Calculated properties

Task: estimate the r²SCAN+rVV10//rev-vdW-DF2 result for the reaction 1/2 [RhCl(CO)2]2(g) + 1/2 HCOOH(g) → Rh(s) + 1/2 CO2(g) + 2 CO(g) + HCl(g) (remark: this method missed its lab check, putting depositions too far uphill).
Answer: Gibbs free energy of reaction at 200 °C and 1 bar partial pressure of each gas 0.03 eV, Gibbs free energy of reaction at 300 °C and 1 bar partial pressure of each gas -0.31 eV and Gibbs free energy of reaction at 400 °C and 1 bar partial pressure of each gas -0.64 eV